Simulation summary

With EAM (force field), we obtain for rhombohedral TaW in R3 a mixing enthalpy (reference states: Ta and W, both in space group Pm3̄n) of -22.74 meV/atom.